Simulation summary

[HSE06] (11-20) rhombohedral AgCu3Al3 surface (R3m), 6.9 Å thick layer: theoretical band gap = 0.0 eV
[r²SCAN+D3(BJ)] trigonal SbTeBr (P3m1), S substitutional on Te, on 1 of 9 sublattice sites: substitutional energy = -0.1 eV